Computed values

| Formula | Symmetry | Case | Functional | Energy relative to the R-3m ordering with 25% unlike pairs [meV per atom] |
|---|---|---|---|---|
| ScAlN2 | R-3m | R-3m order with 38% unlike pairs | DFT (r2SCAN) | -2.264 |
| CaZnO2 | R-3m | R-3m order with 38% unlike pairs | DFT (PBEsol) | -6.030 |